Crystal	Space group	Case	Functional	Remark	Emission width at 0 K (electron capture at charge -1) [eV]	Emission width at 0 K (hole capture at charge -2) [eV]
HfSiO4	I4_1/amd, No. 141	Hf-site Fe, total spin moment of 5 μB in the -1 charge state and 4 μB in the -2 charge state	HISS	such values missed their lab check	0.59	0.58